{"compound": "Ca8Ni3Pt", "space_group": "Pm", "system": "-2.4% uniaxial strain along [001]", "method": "r²SCAN", "distance from nickel to the furthest atom in its first coordination sphere [Å]": 2.544, "mean lateral strain ε_lat [%]": 0.545}
{"compound": "orthorhombic W₃MoO₁₂", "space_group": "Pmmm", "system": "(010) biaxial strain, ε = -0.8%", "method": "GGA-PBEsol", "theoretical minimum vertical band gap [eV]": 0.341}